formula, space group, case, theory, remark, result
AlB2, P6/mmm, r2SCAN structure, LAK + Boltzmann transport with a constant mean free path, the same calculation in r2SCAN missed its lab check, "295 K ordinary Hall coeff. (low field, B along a, − for electrons, + for holes) -1.91 ×10⁻¹⁰ m³/C; initial slope dρ_H/dB of the ordinary Hall resistivity at 295 K for B ∥ c (negative if electron-like) 0.011 ×10⁻¹⁰ m³/C; ordinary ⟨RH⟩ (295 K, B → 0, orientation average) -1.27 ×10⁻¹⁰ m³/C"
zinc blende AlN doped with 8.33% In on the cation sites, -, "stress-free, one quasi-random Al44In4N48 cell", HSE06 on r2SCAN+rVV10 geometries, not checked against measurements, energy referenced to the wurtzite polymorph 30.9 meV per formula unit
ZnMe2 adsorbed on bare bixbyite In2O3(111), -, "coverage 0.56 per nm², intact", ωB97M-V//r2SCAN+rVV10, "not checked against measurements; at best metastable, as a reacted form is lower in r2SCAN+rVV10", E_ads (negative for stable adsorption) -1.13 eV
"Pt cluster of 4 atoms on the hydroxylated α-Al2O3(0001) surface, with 15.3 bridging OH per nm²", -, lowest flat-lying form, r2SCAN+rVV10, the flat form isn't level, r_min(Pt-Pt) within the cluster 2.32 angstrom; distance to the nearest surface O atom 2.07 angstrom; sum of the Bader charges of the cluster atoms -0.24 e; cluster net spin magnetic moment from Hirshfeld analysis 1.9 Bohr magnetons; cluster/support interaction energy with the isolated cluster kept at its adsorbed geometry (positive for attraction) 2.98 eV
saturated AlN(10-10) with one Al–NH2 bond per topmost Al and one N–H bond per topmost N, -, "band of the bend of NH bonded to three Al (the lower in wavenumber of 2 such; one mode per cell) at the reacting site before the step N-H* + Hf(NEtMe)4 → N-Hf(NEtMe)3* + HNEtMe, 0.9 nm² cell", DFT (PBEsol), not checked against measurements, "infrared intensity I⊥ (per cell, field perpendicular to the surface plane) 0.1 km/mol"
bare Ru(0001) substrate, -, "ordered monolayer of the alcohol C18H38O (R-OH → RO* + ½ H2, R = octadecyl)", rev-vdW-DF2, "not checked against measurements; a small difference, which magnifies errors", reaction energy per additional molecule as coverage goes from 3.97 to 4.54 nm⁻² (negative if favourable) -1.8 eV; reaction energy per additional molecule as coverage goes from 4.54 to 5.29 nm⁻² (negative if favourable) -1.7 eV
AlRu, Pm-3m, "F interstitial migration, under 1 bar of F2, as if the solution stayed dilute and no compound formed", RPBE + harmonic transition-state theory on rescaled r2SCAN geometries and vibrations, "not checked against measurements; rough, as the barrier is comparable to kT", log10 permeability in atoms/(m·s) at 100 °C -2.1; log10 permeability in atoms/(m·s) at 400 °C 6.9; log10 permeability in atoms/(m·s) at 800 °C 11.1
amorphous Si3N4 with 4.3 NH2 and 4.3 NH per nm², -, "surface N atom (bonded to H and 2 Si, and to B of the adsorbate; donating an H bond to N; 1.0 Å below the adsorbate-free surface's top heavy atom) beside intact adsorbed BCl3, coverage 0.86 per nm²", PBEsol ΔSCF on r2SCAN+rVV10 geometries, "its lab check passed, but had no case like this; one small patch, and a learned potential made the glass; the surface is metastable, as it has a lower form", "N 1s core-level binding energy (CLBE, from the surface's pre-adsorption vacuum level, aligned to one measured peak) 402.75 eV; N 1s BE shift from the substrate signal 1.58 eV"
an isolated pair of neutral As and La atoms, -, "lowest electronic state found, spin-unrestricted", scalar-relativistic r2SCAN, -, expectation value of the S² operator with the atoms 2.2 Å apart 0.00
"Sn4/H-Si(111), with one H on every top Si atom", -, -, r2SCAN+rVV10, "this method missed its lab check; reactions weren't searched for, so a lower one may exist", energy of the configuration with broken surface bonds relative to the lowest-energy intact one -0.16 eV
the reaction MoI4(g) → Mo(s) + 4 I(g), -, -, ωB97M(2) with measured sublimation enthalpies, the same calculation in ωB97M-V missed its lab check, "change in enthalpy on reaction, ΔH, at 298 K 4.85 eV"
"Sr/Mo co-substituted Pca2₁ ZrO2 (Sr on 6.25% of cation sites, Mo on 6.25% of cation sites)", -, "stress-free, one quasi-random Zr28Sr2Mo2O64 cell", DFT (PBEsol), functionals disagree widely, "one third of the trace of the static dielectric tensor at fixed strain 31.7; static k value along the long a-axis at fixed strain 24.6; low-frequency dielectric constant along [010], clamped cell 34.2; εc at fixed strain (static, polar axis) 36.3"
a-In–Ga–Zn–O with cation ratio In:Ga:Zn = 4:2:3, -, "In atom (bonded to 6 O; to 5 O without the defect; 3.93 Å from the defect) at an O vacancy holding one H (charge -1; as H on metal; the missing O was bonded to 1 In, 1 Ga and 1 Zn; nearest metals Zn at 1.8 Å, In at 1.8 Å, In at 2.8 Å, In at 2.9 Å and Ga at 3.1 Å)", r2SCAN meta-GGA, "such values missed their lab check, which had only other elements; a learned potential made the glass; metals trap two of the electrons, and in HSE06 such forms are almost never as stable as charge +1", QCC C_Q for In-115 -133 MHz; asymmetry ηQ of the quadrupole coupling tensor 0.45
low-cristobalite SiO2(101) with 4.9 single silanol groups per square nanometre, -, "reaction O-SiMe2(NMe2)* + H2O2 → O-SiMe2(OOH)* + HNMe2 (co-reactant's ligand exchange; following O-H* + SiMe2(NMe2)2 → O-SiMe2(NMe2)* + HNMe2; the grafted Si is bonded to one O of the surface), 1.63 nm² cell", rev-vdW-DF2//r2SCAN+rVV10, r2SCAN+rVV10 missed its lab check on barriers; a higher saddle may lie on the way; a lower path may exist, "Ea (relative to the adsorbed state) 0.84 eV; apparent activation energy (TS relative to the separated reactants) 0.14 eV; ΔE‡_rev (adsorbed products) 1.44 eV; maximum uphill energy along the full pathway through desorption, from any state to any later one 1.01 eV"
"amorphous MoO3 surface bearing 4.1 OH groups per square nanometer, a model of the native oxide on Mo metal", -, "(ethylcyclopentadienyl)(pyrrolyl)ruthenium adsorbed, 1.46 nm² cell", transition-state theory on rev-vdW-DF2//r2SCAN+rVV10, not checked against measurements; one patch of a glass that a learned potential made, Arrhenius activation energy of molecular desorption at 250 °C 1.22 eV; log10 of the rate constant for non-dissociative desorption in s⁻¹ at 150 °C 3.7; log10 of the rate constant for non-dissociative desorption in s⁻¹ at 250 °C 6.5; log10 of the rate constant for non-dissociative desorption in s⁻¹ at 350 °C 8.4; log10 of the rate constant for non-dissociative desorption in s⁻¹ at 450 °C 9.7
gas-phase reaction In(OMe)3 → InH(OMe)2 + HCHO, -, -, ωB97M(2)//PBE0-D3(BJ), not checked against measurements, "heat of reaction at 298 K (ΔH, negative if exothermic) 87.2 kJ/mol"
the reaction CH2NH2* → CH2* + NH2* on Ni-terminated δ-Ni2Si(100) (axes b < a < c), -, -, rev-vdW-DF2, -, stretched C-N bond length in the TS geometry (bond breaking) 2.14 angstrom; magnitude of the TS imaginary frequency with the slab atoms held fixed 273 cm^-1; total net Bader charge of the adsorbed species in the TS geometry -0.77 e; E_ZPE(TS) − E_ZPE(IS) -0.12 eV
gaseous GeCl2(NHMe2)⁻, -, "doublet, in loosely held pieces, anion of: dichloro(dimethylamine)germanium", ωB97X-D3(BJ), -, charge on the Ge atom from Hirshfeld population analysis (HPA) -0.04 e; Hirshfeld q_min(Cl) -0.69 e; maximum Hirshfeld partial charge among the Cl atoms -0.33 e; Hirshfeld Nα − Nβ for the Ge atom 0.83; minimum stockholder (Hirshfeld) spin population at an individual Cl atom 0.00; maximum Hirshfeld Nα − Nβ on one Cl atom 0.07
VSi2, P6222, "isolated 0.42 nm thick (0001) slab, 2 atomic layers, 300 K, current along [11-20]", r2SCAN meta-GGA, "not checked against measurements; magnetic here, unlike the bulk, perhaps spuriously", "ballistic Landauer conductance per width 1.19 G₀/nm; area-normalized ballistic conductance 0.218 ×10¹⁵ S/m²; ballistic conductance per area normalized to the bulk value 0.535; relative conductivity σ/σ_bulk (constant-τ approximation, same τ for both) 1.14; fraction of the ballistic conductance carried by the more conductive spin channel 50 %"
the gas-phase dissociation Pt(MeCp)Me2 → PtMe2 + MeCp, -, -, ωB97M-V//ωB97X-D3(BJ), not checked against measurements, BDE(0 K) 2.35 eV
iron–rubidium neutral-atom pair in isolation, -, "lowest electronic state found, relative to the separate atoms", scalar-relativistic LDA, not checked against measurements, pair interaction energy at an interatomic distance of 1.2 Å 41.52 eV; pair interaction energy at an interatomic distance of 1.3 Å 25.73 eV; pair interaction energy at an interatomic distance of 1.4 Å 15.71 eV; pair interaction energy at an interatomic distance of 1.5 Å 9.395 eV; pair interaction energy at an interatomic distance of 1.6 Å 5.495 eV; pair interaction energy at an interatomic distance of 1.8 Å 1.813 eV
gas-phase reaction Rh(iPr-amd)3 + H2 → RhH(iPr-amd)2 + HiPr-amd, -, "iPr-amd: N,N'-diisopropylacetamidinato", r2SCAN-D4//PBE0-D3(BJ), not checked against measurements; oxidative addition wasn't searched, "apparent enthalpy barrier of the single step at 298 K, relative to infinitely separated reactants 120.2 kJ/mol"
the gas-phase insertion SiH4 + GeH2 → GeH3SiH3, -, -, transition-state theory with Eckart tunneling on CCSD(T)//ωB97X-D3(BJ), "the same calculation in ωB97M-V missed its lab check on rates; overstated, as the saddle lies below the reactants; may be far slower at low pressure; its basis overbinds saddles with such heavy atoms, so the barrier is probably too low", log10(k∞/cm³ molecule⁻¹ s⁻¹) at 100 °C -10.4; log10(k∞/cm³ molecule⁻¹ s⁻¹) at 200 °C -10.7; log10(k∞/cm³ molecule⁻¹ s⁻¹) at 300 °C -10.9; log10(k∞/cm³ molecule⁻¹ s⁻¹) at 400 °C -11.0
polar orthorhombic (Pca21) Hf0.5Zr0.5O2 with Sr on 6.25% of the cation sites and compensating vacancies on 3.12% of the O sites, -, "stress-free, one quasi-random Hf15Zr15Sr2O62 cell", HSE06 hybrid DFT, not checked against measurements, unit-cell dimension a 5.281 angstrom; b 5.055 angstrom; c-axis length 5.123 angstrom